Computed values

Q: What does r²SCAN give for Zn at the Σ5 (001) twist grain boundary in fcc Cu (one solute atom per 0.64 nm²) (remark: this method missed its lab check)?
A: The min E_seg vs. substitutional solute in bulk Cu (E_seg < 0: segregation favored) is -0.12 eV.